Calculated properties

DD-r2SCAN predicts that a Zn substitutional on La (Zn_La) in A-type La₂O₃ (total spin moment of 1 μB in the 0 charge state and 0 μB in the -1 charge state) (remark: the same atoms are lower as another defect; such values missed their lab check) has a vertical emission energy for radiative capture of an electron by the defect in charge state 0 of 3.53 eV and a vertical photoionisation energy for electron release from charge state -1 of 5.78 eV.
transition-state theory on HSE06-D3(BJ)//r2SCAN+rVV10 predicts that the reaction SiH3(g) + H* → SiH4(g) (abstraction by a radical) at a surface C atom at a step's edge on H-saturated 4H-SiC(0001) with single-bilayer steps (surface supercell of 2.62 nm²) (remark: r2SCAN+rVV10 missed its lab check on barriers; a barrierless path may exist) has a log10 of the reaction rate per free site in s⁻¹ from the gas at 1 Torr and 1100 °C of 2.8, a log10 of the reaction rate per free site in s⁻¹ from the gas at 1 Torr and 1350 °C of 3.1 and a log10 of the reaction rate per free site in s⁻¹ from the gas at 1 Torr and 1600 °C of 3.3.
r2SCAN + Boltzmann transport with a constant relaxation time gives tetragonal Ni₂B [I4/mcm, tetragonal] (r²SCAN geometry) (remark: this method missed its lab check on Hall coefficients for a constant mean free path) a low-field Hall coefficient R0 for H ∥ a at T = 295 K of 1.25 ×10⁻¹⁰ m³/C, a RH (ordinary, B → 0, B ∥ c, T = 295 K, negative if electron-like) of -0.710 ×10⁻¹⁰ m³/C and an ordinary RH at 295 K (low-field limit, directional average, negative if electron-like) of 0.597 ×10⁻¹⁰ m³/C.
r2SCAN + T-matrix and Boltzmann transport gives an Ir substitutional on Al (Ir_Al) in corundum (Al₂O₃) (defect charge q = 0, n_def = 1 × 10^20 cm^-3, orientation-averaged) (remark: this method missed its lab check) a lattice thermal conductivity at 300 K with a boundary scattering length of 20 nm of 10.7 W/mK, a lattice thermal conductivity at 300 K with a boundary scattering length of 100 nm of 15.5 W/mK and a lattice thermal conductivity at 300 K with a boundary scattering length of 1000 nm of 21.2 W/mK.
r2SCAN+rVV10 gives the band of the O-H stretch of OH bonded to Si (one mode per cell) at the reacting site before the step O-H* + SiMe3(NMe2) → O-SiMe3* + HNMe2 on dried a-SiO₂ surface (strained, exposed Si, 1.4 free OH nm⁻²) (simulation cell of 1.5 nm²) (remark: one small patch, and a learned potential made the glass) a mean bond length ⟨r⟩ of the stretching bonds of 0.960 Å and an axial component of the bond's Cartesian interatomic force constant of 50.7 eV/Å².
RPBE gives the fcc Cu(111) / 4 atomic planes of W2N (fcc metal with ordered N in half of its octahedral holes)(001) / fcc Cu(111) junction (bottom-to-top order, 10:3:10 commensurate interface supercell (surface cells per layer), max. strain 1.4%, layer-to-layer twist of close-packed rows 14°, then 14°, top electrode twinned with respect to the bottom one) (remark: the same calculation in r2SCAN missed its lab check; an idealized interface) an adhesion strength as work of adhesion, W₂N to overlying Cu of 2.08 J m⁻².
r2SCAN+rVV10 gives a free-standing (101) slab of tetragonal (P42/nmc) HfO₂ with 5 cation layers (indices based on a 3.6 × 3.6 × 5.2 Å unit cell, F substituted for 1 O per 45 Å² on each face, 2 F per O removed) (remark: the same calculation in HSE06 missed its lab check; it may have no barrier to the lower form; only metastable; the k-mesh can miss a band edge) an IE from the bulk valence band edge (two-face mean) of 8.44 eV.
LDA predicts that wurtzite Al₀.₇₅Sc₀.₂₅N with silicon substituted on 6.25% of cation sites and a compensating cation-vacancy concentration of 2.08% of cation sites ((0001) film, +2% epitaxial strain, one Al₃₂Sc₁₂Si₃N₄₈ SQS supercell, single-domain state) (remark: not checked against measurements) has a piezoelectric tensor component e33 of 3.30 C/m2, a piezoelectric tensor component e31 of -0.57 C/m2, a piezoelectric tensor component e15 of -0.16 C/m2 and a piezoelectric modulus e31,f of a laterally clamped film of -3.01 C/m2.
HSE06 gives AlN (wurtzite), Er content 33.3% of cation sites (fully relaxed Al₃₂Er₁₆N₄₈ supercell, one special quasi-random structure) an ε⊥(0) relative to c at fixed strain of 9.66 and a static dielectric constant along c at fixed strain of 12.89.
r2SCAN predicts that wz-GaN:Sr,Ge with 8.33% Sr and 8.33% Ge as percentages of all cation sites (fully relaxed Ga₄₀Sr₄Ge₄N₄₈ supercell, one special quasi-random structure) (remark: not checked against measurements) has an a lattice parameter of 3.241 Å and a unit-cell edge c of 5.278 Å.
r2SCAN+rVV10 gives interstitial Zn in 2H-WSe2 [P63/mmc] a Q_Bader(Zn), q = +2 of 0.91 e, a Q_Bader(Zn), q = +1 of 0.75 e and a Q_Bader(Zn), q = 0 of 0.57 e.
r2SCAN-D4/SMD//B3LYP-D4 gives hydrolytic cleavage of the silicon–oxygen bond of the SiO₂ model compound Si(OSiH₃)(OH)F-OSiH₃ by H2O in an aqueous medium (microsolvated by 3 additional waters, in pure water, associative channel) (remark: this method missed its lab check) an activation free energy at 25 °C (largest rise from the reactants or any earlier minimum) of 49.3 kJ mol⁻¹ and a common logarithm of the transition-state theory (TST) rate per bond per second in pure water at 25 °C of 4.2.
transition-state theory on optB88-vdW//r2SCAN+rVV10 gives the reaction C2H3O2* + H2O → AcOH + OH* at a full inhibitor layer of acetic acid (bound by AcOH + OH* → C2H3O2* + H2O; 3.4 per nm²) on amorphous WO₃ with an OH density of 4.1 nm⁻², as a model of native W oxide (A = 1.46 nm², P = 10 Pa) (remark: r2SCAN+rVV10 missed its lab check on layers' densities and losses; one patch of a glass that a learned potential made; other bonds change too) an Ea for desorption of the gaseous product (Arrhenius, 250 °C) of 0.47 eV and a log10 k in s⁻¹ for the product desorption step at 250 °C of 11.7.
r2SCAN+rVV10 with HSE06 band edges gives interstitial Si (Siᵢ) in monoclinic As₂Se₃ [C2/m, monoclinic] (remark: a further charge may be stable; a lower state may be missing; this method missed its lab check) a lowest value of q among the stable charge states of 0.00 e.
r2SCAN+rVV10 gives the reaction Si-C + HCl → Si-Cl + H-C of one molecule with one Si-C bond in amorphous organosilicate dielectric (SiCOH) with a CH₂ bridge fraction of 0.25 (model composition Si₃₂C₁₆O₄₈H₃₂) (for one representative 1.86 Å Si–C bond, attacked Si coordinated by 2 O and 2 C, leaving C by 2 H and 2 Si, at 107°, 110° and 115° to the breaking bond) (remark: the glass is a bond-switching model; rough, as the saddle's unstable mode wasn't resolved) a ZPE correction to the TS energy (relative to the gas-phase molecule and the empty glass) of 0.09 eV.
r2SCAN predicts that an O atom (bonded to 1 In, 1 Ga and 2 Zn; to 1 In and 3 Zn without the defect; 2.66 Å from the defect) at interstitial H (charge -1; as H on metal; nearest metals Zn at 1.7 Å, Zn at 1.7 Å, Ga at 2.5 Å, Zn at 3.0 Å and Ga at 3.2 Å) in amorphous In-Ga-Zn oxide (In:Ga:Zn = 1:1:2) (remark: such values missed their lab check; a learned potential made the glass; usually not the lowest form at this charge) has an oxygen-17 quadrupolar coupling C_Q of -2.97 MHz and a quadrupole asymmetry parameter η of 0.43.